First-principles data

Q: What does r2SCAN give for CsKGeF6 [P312]?
A: The electron DOS effective mass is 0.61 mₑ, the effective DOS Nc (T = 300 K) is 1.2e+19 per cm³, the energy separation between the two lowest conduction bands is 2.41 eV, the hole DOS effective mass is 22 mₑ, the NV (300 K) is 2.5e+21 per cm³ and the energy offset between the first and second valence bands is 0.00 eV.